At the r2SCAN+rVV10 level, the Al(110) surface carrying 4.4 adsorbed sulfur atoms per nm², with no termination before adsorption (lateral cell area of 0.90 nm²) (remark: a rebuilt layer, which a real surface needn't reach; from a provisional projection) shows a mean S-Al ICOHP (added S bonded to 4 Al) of -3.36 eV and a mean S-Al bond order ICOBI (added S bonded to 4 Al) of 0.49.